{"compound": "Bi3SSb3Se8", "system": "two-dimensional structure", "method": "SevenNet-0 (machine-learned potential)", "ΔE_mix vs. isostructural 2D BiSbS3 and 2D BiSbSe3 [meV atom⁻¹]": -1.583}
{"compound": "B27 SiTi", "system": "neutral titanium vacancy, 32-atom cell, Si-rich", "method": "PBE", "ΔEf [eV]": 1.71}